Cu3Au-type VPt₃ by r²SCAN => mean density of states in a window of roughly ±0.4 eV centred on EF 0.888 states/eV per atom, spin polarization near the Fermi level 59.64 %, maximum spin magnetic moment on a single atom 1.691 μB [experiment: VPt3 (phase not stated): ordered moment 1 μB (for V, 1.7 K, atomically ordered)]
Ta3Nb8 [C2/m], Hf substituting for Ta (site 1 of 2), 16.7% Hf by r²SCAN => lattice parameter a 13.65 Å, b lattice parameter 4.704 Å, length of lattice vector c 7.189 Å, average distance from the dopant site to its 8 nearest neighbors 2.923 Å, relative change in volume per atom 0.899 %
Ni₅Ge [#12] by r²SCAN => ΔHf -0.12 eV atom⁻¹
TaNb6MoC4 [P3m1], neutral Ta-on-Mo antisite, 48-atom cell by r²SCAN => average outward relaxation of the first-neighbor shell around the defect 0.011 Å, maximum host-atom displacement 0.024 Å
La₂Ni₃Si₂, thin (001)-oriented layer, ~12 Å thick, indexed on the ordered crystal's axes by GGA-PBEsol => lattice parameter a 3.725 Å, b lattice parameter 10.95 Å, mean distance to the closest neighbouring atom 2.486 Å, thickness between the outermost atoms 10.51 Å
orthorhombic Ti₃Sn by r2SCAN+rVV10 => cell volume per atom 17.6 Å^3/atom
Th₂Ge [#140], (101) surface, 4.6 Å thin film by GGA-PBEsol => mean density of states in a window of roughly ±0.2 eV centred on EF 1.171 states/eV per atom
La₃S₄ [#220], bromine replacing sulfur, 1 out of 16 by r²SCAN (remark: doubtful: the average over energy may be far from the value at the Fermi level itself, and can even change the other way) => mean density of states in a window of roughly ±0.4 eV centred on EF 0.669 states/eV per atom